Calculated properties

DFT (r2SCAN) predicts that CaAu$_{2}$O$_{4}$ in I4$_{1}$/a has a calculated minimum direct energy gap of 2.05 eV. hybrid DFT (HSE06) gives Hf$_{4}$Ta$_{2}$O$_{13}$ in Ima2 a calculated minimum direct energy gap of 4.39 eV, a ρ$_{calc}$ of 10.68 g/cm³ and a decomposition energy ΔE$_{d}$ (compound minus competing phases) of 51 meV/atom. r²SCAN+U predicts that Cs$_{3}$CoO$_{3}$(O$_{2}$) in Imma has a calculated minimum direct energy gap of 0.91 eV. r²SCAN+rVV10 gives LaOI$_{2}$ in C2/m a calculated minimum direct energy gap of 1.94 eV. hybrid DFT (HSE06) gives ordered Rb$_{1.5}$Na$_{0.5}$WO$_{4}$ in P$\bar{3}$m1 a calculated minimum direct energy gap of 6.43 eV, a ρ$_{calc}$ of 4.80 g/cm³ and a decomposition energy ΔE$_{d}$ (compound minus competing phases) of 3 meV/atom. r²SCAN+U gives CdNiFe$_{4}$O$_{8}$ in R3m a calculated minimum direct energy gap of 2.10 eV. hybrid DFT (HSE06) gives Mg$_{2}$In$_{2}$Se$_{5}$ in C2 a calculated minimum direct energy gap of 2.34 eV. DFT-PBE predicts that CsScSn2S6 in P-31m has a calculated minimum direct energy gap of 1.51 eV.